{"compound": "antimony(III) telluride", "system": "PKA on the Sb sublattice, tetradymite structure, bonded to 6 Te, 140-atom cell at 0 K, at r2SCAN+rVV10's lattice, kicked about 3° off [000-1], 49° from pointing at a bonded neighbour, on a line that passes 2.3 Å from the Sb atom 4.0 Å ahead, one trajectory after a recoil of 5.76 eV", "method": "r²SCAN molecular dynamics", "recoil atom displacement after 8.04 fs [Å]": 0.24, "recoil atom displacement after 11.76 fs [Å]": 0.35, "recoil atom displacement after 15.55 fs [Å]": 0.46, "recoil atom displacement after 23.35 fs [Å]": 0.69, "recoil atom displacement after 35.91 fs [Å]": 1.02, "recoil atom displacement after 50.48 fs [Å]": 1.34}